At the BEEF-vdW, on RPBE's structures level, the (301) face of tetragonal CuAu6In2 intermetallic in P42/mnm shows an adsorption energy of OH by BEEF-vdW of 0.21 eV.